Calculated properties

## tetragonal Zr₂TiGeO₈ (I-4, No. 82), neutral zirconium self-interstitial (Zrᵢ), simulation box of 24 atoms
DFT (LDA) results
net μ_spin per cell: 0.001 μB

## tetragonal Al₃P₂As (P-4m2, No. 115), neutral aluminum-on-arsenic antisite (Al_As), simulation box of 48 atoms
mTASK results
largest single-site spin moment (m_max): 0.228 μB

## trigonal SnSi₁₅ (P3m1, No. 156)
DFT-r2SCAN results
density of states within about 0.4 eV of the Fermi energy: 0.059 states/eV per atom

## tetragonal Na₂MgSnSe₄ (100) surface (I-4, No. 82), 17.2 Å thick
MS1 results
remark: doubtful: it includes the strain energy of another functional's geometry
surface energy γ: 0.4 J/m2

## trigonal RhPt₄Cu₇ (P-3m1, No. 164)
MACE-MPA-0 (machine-learned potential) results
elastic modulus C44: 56.13 GPa
Poisson's ratio νH in the Hill approximation: 0.334

## tetragonal V₅GaAl₂ (100) surface (I4/mmm, No. 139), 3.7 Å thick
DFT (LDA) results
remark: doubtful: it includes the strain energy of another functional's geometry
surface energy γ: 2.3 J/m2

## chalcopyrite CdGeAs₂ (I-42d, No. 122), zirconium substitutional on cadmium (Zr_Cd), on 1 of 8 sublattice sites
DFT-HSE06 results
remark: doubtful: the moment doesn't fit the electron count, so bands are partly filled on this k-mesh
calculated width of the largest electronic gap close to EF: 0.449 eV
calculated HOMO-LUMO energy gap ΔEHL: 0.000 eV
net μ_spin per cell: 1.75 μB
largest single-site spin moment (m_max): 0.785 μB
observed: undoped CdGeAs2 (I-42d): band gap = 0.53 eV

## monoclinic V₄Mo₅ (110) surface (C2/m, No. 12), 3.7 Å thick
DFT-HSE06 results
work function Φ: 4.1 eV

## trigonal Cr₃NbTi₂N₆ (P3m1, No. 156), neutral chromium vacancy (V_Cr) (site 2 of 3), pure-element reservoirs, 48-atom supercell
SevenNet-0 (machine-learned potential) results
defect formation energy: 0.5 eV

## triclinic PtNiGa (P-1, No. 2)
PBEsol+DMFT results
largest long-lived d-shell local moment in the paramagnetic state: 0.157 μB
largest instantaneous d-electron local moment: 0.997 μB
quasiparticle mass enhancement: 1.435

## TiNbMnRu (F-43m)
OFR2 results
density of states within about 0.2 eV of the Fermi energy: 0.309 states/eV per atom
⟨vF⟩: 4.300 10⁵ m/s

## rhombohedral Fe₂Ir₃ (0001) surface (R-3m, No. 166), 10.6 Å thick
SevenNet-l3i5 (machine-learned potential) results
surface energy γ: 2.2 J/m2

## InAlCl6 (C2), sheet, 1 layer
HSE06+D3 results
energy of cleavage: 0.1 J/m2

## tetragonal K₂LiScCl₆ (I4/m, No. 87), barium substitutional on potassium (Ba_K), on 1 of 10 sublattice sites
r2SCAN+rVV10 results
net μ_spin per cell: 1 μB
largest single-site spin moment (m_max): 0.171 μB

## monoclinic GaAl₇P₇As (Cm, No. 8), tin substitutional on aluminum (Sn_Al) (site 1 of 7), on 1 of 14 sublattice sites
rev-vdW-DF2 results
remark: doubtful: the cell isn't fully relaxed
substitution energy E_sub: 2.3 eV

## Y2IrNiAl (Imm2), (100) surface, 8.3 Å film
DFT-PBEsol results
density of states within about 0.2 eV of the Fermi energy: 0.838 states/eV per atom

## orthorhombic Sr₂OTe (Cmcm, No. 63), antimony substitutional on tellurium (Sb_Te), on 1 of 8 sublattice sites
DFT-HSE06 results
calculated width of the largest electronic gap close to EF: 0.914 eV
calculated HOMO-LUMO energy gap ΔEHL: 0.878 eV
net μ_spin per cell: 1 μB
largest single-site spin moment (m_max): 0.547 μB

## triclinic Pt₂Cu₁₃ (001) surface (P-1, No. 2), 10.9 Å thick
DFT-HSE06 results
work function Φ: 4.6 eV

## monoclinic CaMg₃Mo₄O₁₆ (C2, No. 5)
TM results
remark: doubtful
hole conductivity effective mass (directional harmonic mean): 2.839 m0

## rhombohedral Ca₄N₂BrI (R-3m, No. 166)
r2SCAN+rVV10+SOC results
remark: doubtful: it includes the strain energy of another functional's geometry
E_f: -1.6 eV atom⁻¹

## MoIr3 (P63/mmc), Mn substituting for Mo, 1 in 6
PBEsol+DMFT results
largest long-lived d-shell local moment in the paramagnetic state: 3.371 μB
largest instantaneous d-electron local moment: 3.583 μB

## monoclinic Sn₅GeSe₆ (C2/m, No. 12), neutral tin-on-selenium antisite (Sn_Se) (site 1 of 2), pure-element reservoirs, 36-atom supercell
DFT (LDA) results
remark: doubtful: it includes the strain energy of another functional's geometry
defect formation energy: 1.5 eV

## Sr2CoNbO6 (Fm-3m), neutral Nb-on-Co antisite, 40-atom cell
mBEEF results
net μ_spin per cell: 10 μB
largest single-site spin moment (m_max): 2.799 μB

## trigonal La₃Pd₂NiSn₃ (P31m, No. 157), antimony substitutional on tin (Sb_Sn), on 1 of 9 sublattice sites
DFT-PBEsol results
density of states within about 0.4 eV of the Fermi energy: 0.481 states/eV per atom

## tetragonal HfZr₂TiN₄ (P4mm, No. 99), tungsten substitutional on zirconium (W_Zr) (site 1 of 2), on 1 of 8 sublattice sites
DFT-r2SCAN results
length of lattice vector a: 3.171 Å
c lattice constant: 8.950 Å
average distance from the impurity site to the 6 nearest atoms: 2.233 Å
ΔV/V (per-atom volumes): -1.288 %

## TaCoAl2 (P4/mmm), (110) surface, 6.0 Å film
DFT-r2SCAN results
surface energy γ: 2.3 J/m2

## orthorhombic In₄GaTe₄Se (100) surface (Imm2, No. 44), 6.4 Å thick
DFT-HSE06 results
density of states within about 0.2 eV of the Fermi energy: 0.361 states/eV per atom

## hexagonal Hf₃C₂Si (P6₃/mmc, No. 194), germanium substitutional on silicon (Ge_Si), 12.5% Ge substitution
DFT-r2SCAN results
length of lattice vector a: 3.296 Å
c lattice constant: 18.55 Å
average distance from the impurity site to the 6 nearest atoms: 2.823 Å
ΔV/V (per-atom volumes): 0.185 %

## orthorhombic TaNb₂Mo₃ (100) surface (Pmma, No. 51), 9.1 Å thick
r2SCAN+SOC results
remark: doubtful: it includes the strain energy of another functional's geometry
surface energy γ: 2.6 J/m2

## trigonal W₂V₂S₅Te₃ (P3m1, No. 156)
r2SCAN+D3(BJ) results
length of lattice vector a: 3.309 Å
c lattice constant: 25.81 Å

## trigonal WTi₂SiC₄ (P3m1, No. 156)
DFT-r2SCAN results
cell volume per atom: 12 Å^3/atom

## BaAgCuSb₂, (100)-oriented slab, ~7 Å thick, indexed on the ordered crystal's axes
DFT-r2SCAN results
density of states within about 0.2 eV of the Fermi energy: 0.381 states/eV per atom